Q: What does PBEsol give for AlMoNi2 (space group P6_3/mmc) (remark: without LO-TO splitting)?
A: The highest zone-center phonon frequency is 403 cm-1.

Q: What does PET-OMat-S (machine-learned potential) give for AlInS2 (space group I4/mcm) (remark: without LO-TO splitting)?
A: The highest zone-center phonon frequency is 496 cm-1.

Task: estimate the PET-OMat-S (machine-learned potential) result for Ga5N3Sb2 (space group R3m) (remark: without LO-TO splitting).
Answer: highest zone-center phonon frequency 647 cm-1

Task: estimate the r²SCAN+D3(BJ)-ATM result for Cs5CuO2Te (space group P4/mmm) (at 1.5 GPa) (remark: without LO-TO splitting).
Answer: highest zone-center phonon frequency 639 cm-1

Task: estimate the GFN1-xTB (tight binding) result for In7NP6 (space group I-4m2) (remark: without LO-TO splitting).
Answer: highest zone-center phonon frequency 383 cm-1

Q: What does HSE06 give for AlHfZr2 (space group P4/mmm) (remark: without LO-TO splitting)?
A: The highest zone-center phonon frequency is 241 cm-1.

Task: estimate the HSE06 result for CdPb6STe6 (space group R3m) (+0.75% biaxial strain in the (0001) plane) (remark: without LO-TO splitting).
Answer: highest zone-center phonon frequency 188 cm-1

Task: estimate the r2SCAN result for Ba3CoN2O (space group P4/mmm) (remark: without LO-TO splitting).
Answer: highest zone-center phonon frequency 719 cm-1

Task: estimate the r2SCAN result for BeO (space group I4/m) (+4.5% biaxial strain in the (001) plane) (remark: without LO-TO splitting).
Answer: highest zone-center phonon frequency 963 cm-1
As measured, unstrained BeO (bromellite, P63mc) has a highest zone-centre phonon of 1097 cm⁻¹ (Raman).

Q: What does r2SCAN give for LaNiO3 (space group Imma) (+0.75% shear strain between [010] and [001]) (remark: without LO-TO splitting)?
A: The highest zone-center phonon frequency is 606 cm-1.

Task: estimate the PET-OMat-S (machine-learned potential) result for C3Nb2W (space group Amm2) (remark: without LO-TO splitting).
Answer: highest zone-center phonon frequency 591 cm-1

Task: estimate the MACE-MPA-0 (machine-learned potential) result for Al2AsSb (space group P3m1) (remark: without LO-TO splitting).
Answer: highest zone-center phonon frequency 328 cm-1